First-principles data

crystal	space group	case	functional	remark	defect formation enthalpy ΔH_f [eV]
ordered W0.25Mo0.75Te2	Imm2	point defect Vac_Mo⁰ (site 1 of 2), 24-atom cell, from the pure elements	rVV10	-	2.71
L10 iron platinum	-	point defect B_i⁰, under +1.6% of biaxial strain in the (001) plane, 32-atom cell, Fe-rich	GGA-PBE	-	0.59
InGa3Se4	P3m1	neutral Ga vacancy (site 1 of 3), 32-atom cell, from the pure elements	MACE-MPA-0+D3(BJ) (machine-learned potential)	-	2.43
ordered Ge0.5Si0.5O2	Pc	point defect H_i⁰, 24-atom cell, from the pure elements	PBE+D3(BJ)	doubtful: it includes the strain energy of another functional's geometry	1.37
BaTa3O6	Cm	point defect Vac_O⁰, 30-atom cell, from the pure elements	r²SCAN	doubtful: it includes the strain energy of another functional's geometry	5.63
Ge3Si	P-4m2	neutral Ge vacancy (next to 2 Ge and 2 Si), 32-atom cell, Ge-rich	GGA-PBEsol	-	3.10
HfTiGe2Te8	Cm	point defect Vac_Ge⁰ (next to 3 Te and 1 Ti), 36-atom cell, from the pure elements	rVV10	-	1.26
In3Ga2AlN6	Cm	point defect Ga_In⁰ (site 1 of 3), 36-atom cell, from the pure elements	r²SCAN	-	-1.31